Calculated properties

Crystal & Space group & Case & Method & Result \\
\hline
ordered PbSe0.2Te0.8 & C2/m & biaxially strained by +3% in the (010) plane & r2SCAN & energy relative to the unstrained cell 14.81 meV/atom; mean in-plane stress, positive in tension 2.238 GPa \\
ordered Ge0.25Si0.75 & Pmma & uniaxial strain ∥ [100]: +2% & PBEsol & energy relative to the unstrained cell 3.784 meV/atom; uniaxial stress, positive in tension 2.916 GPa \\